Simulation summary

DD-RSH-CAM predicts that substitutional copper on the germanium site in zinc blende GeSi (remark: less sure for a partly filled d or f shell; a charge may not be stable; this method missed its lab check) has a donor level (1+/0) above Ev of 0.10 eV, a donor ionization energy (1+/0) of 0.91 eV, an acceptor ionization energy (0/1-) of 0.33 eV and an acceptor level (0/1-) below Ec of 0.68 eV.

harmonic transition-state theory on r2SCAN+rVV10//rev-vdW-DF2 gives the reaction Ni(CH2CHCH2)(Cp)* → Ni(cyclo[CCHCHCHCH])(CH2CHCH2)* + H* on Ni/Si-terminated NiSi(111) precovered with 2.6 N(CH3)2 per nm² (1.16 nm² cell) (remark: the same calculation in rev-vdW-DF2 missed its lab check on clean surfaces' barriers; the barrier may be too high, as the path starts above the reactants' lowest state; the layer rearranges into a higher form than its reference, and a lower one may exist; any barrier to entering the layer is left out; may be too fast, as any rise to the separated fragments isn't counted) a common logarithm of the reaction probability per surface collision from the gas phase at 300 °C, layer blocking not included of -1.7.

r2SCAN+rVV10 predicts that a 4-atom Zn cluster on Ag(111) (unreacted with the surface) (remark: this method missed its lab check) has an E(heaped or upright) − E(flat-lying) of 0.39 eV.

r2SCAN+rVV10//rev-vdW-DF2 predicts that the reaction CH3CNCH3* → CH3CNCH2* + H* on Al/Cu-terminated θ-CuAl2(101) (remark: the same calculation in rev-vdW-DF2 missed its lab check) has a forward activation barrier from the adsorbed reactant of 1.13 eV.

HSE06 on r2SCAN geometries predicts that an O atom (bonded to 1 In, 1 Ga and 2 Zn; 2.55 Å from the defect) at an O vacancy holding one H (charge -1; as H on metal; the missing O was bonded to 3 In and 1 Zn; nearest metals In at 1.9 Å, Zn at 2.2 Å, In at 2.3 Å, In at 2.5 Å and Ga at 3.2 Å) in amorphous indium gallium zinc oxide with an atomic ratio of In:Ga:Zn = 4:1:1 (remark: such values missed their lab check; a learned potential made the glass; it may ionize in a larger cell; metals trap two of the electrons, and in HSE06 such forms are almost never as stable as charge +1; the sign means little, as η is near 1) has a ¹⁷O C_Q of -2.59 MHz.

LAK with a full core hole on r2SCAN geometries gives an O atom (neighbours Zn at 1.91 Å (which has 4 O), Zn at 1.96 Å (3 O), Zn at 2.00 Å (4 O), Zn at 2.14 Å (4 O); 2.91 Å from the defect) at an O vacancy (charge +2; the missing O was bonded to 3 Zn; nearest metals Zn at 1.8 Å, Zn at 1.9 Å, Ga at 3.0 Å, Ga at 3.1 Å and Ga at 3.2 Å) in amorphous gallium-zinc oxide (1:2 Ga:Zn) (1 eV broadening, energy scale calibrated to ZnO's measured peak) (remark: such values missed their lab check; a learned potential made the glass; includes a lasting rearrangement of the glass) an O K-edge onset energy (σ = 0.25 Mb) of 531.81 eV, an E_centroid (O K-edge XAS, 528–548 eV) of 538.57 eV, a photon energy of the 1st of 4 absorption maxima at the oxygen K edge of 534.2 eV, a hν at the 2nd of 4 O K-edge absorption maxima of 537.9 eV, an O K-edge absorption peak energy (3rd of 4 peaks) of 541.9 eV and an energy position of peak 4 of 4 in the O K-edge X-ray absorption near-edge structure of 544.7 eV.

PBEsol on HSE06 geometries predicts that an O vacancy (charge 0; 0.9 Å into the amorphous Hf0.5Zr0.5O2 from the SiO2/Hf0.5Zr0.5O2 interface nearest the channel's lower face; nearest its centre are Si at 1.4 Å, Zr at 2.2 Å and Zr at 2.2 Å) in a stack of Hf0.5Zr0.5O2/SiO2 on Si(001) (remark: atoms' shifts narrowly missed their lab check; one small model of the interface) has an initial-state O 1s BE with the defect minus that without it, for one atom 2.8 Å from the defect center of -0.47 eV, an initial-state O 1s BE with the defect minus that without it, for one atom 2.9 Å from the defect center of 0.08 eV, an initial-state O 1s BE with the defect minus that without it, for one atom 3.2 Å from the defect center of 0.01 eV, an initial-state O 1s BE with the defect minus that without it, for one atom 3.4 Å from the defect center of 0.02 eV, an initial-state Hf 4f BE with the defect minus that without it, for one atom 3.6 Å from the defect center of -0.05 eV and an initial-state O 1s BE with the defect minus that without it, for one atom 3.6 Å from the defect center of -0.09 eV.

HSE06 on r2SCAN geometries predicts that an O atom (bonded to 3 In and 1 Ga at 2.03 to 2.21 Å) in amorphous indium-gallium oxide (3:1 In:Ga) (defect-free, quenched sample 8) (remark: such values missed their lab check; a learned potential made the glass) has a ¹⁷O C_Q of 2.35 MHz.